r²SCAN gives TiO2 (I4_1/amd, No. 141) (anatase, (011)[100] shear, remaining stresses relaxed to zero) a smallest titanium–oxygen separation at maximum stress between atoms that were neighbours at zero strain of 1.93 Å and a length of the longest original Ti–O bond at the stress maximum of 2.00 Å.